DFT results

With HSE06 ΔSCF on r²SCAN geometries, we obtain for the (Cl$_\text{O}$ + Si$_\text{Al}$) complex in α-Al$_{2}$O$_{3}$ (charge 0, atom: Si with 3 O at 1.71 to 1.74 Å, part of the defect) (remark: such values missed their lab check; the frozen core may make Si's shifts 10 to 20% too large) a core-level Si 2p binding-energy shift (relative to Si on Al's site at charge +1) of -3.05 eV.